Calculated properties

monoclinic Lu₄Al₃GaC₄ (Cm)
functional: PET-MAD-S 1.6 (machine-learned potential)
Voigt–Reuss–Hill shear modulus: 94.82 GPa
modulus of elasticity (Hill average): 218.4 GPa
highest Gamma-point phonon wavenumber of the calculated cell: 669.0 cm-1
energy of mixing ΔE_mix (reference states: LuAlC and LuGaC, both in space group Cmcm): -2.287 meV atom⁻¹
ν (Hill average): 0.152
isotropic aggregate V_P: 5.298 km s⁻¹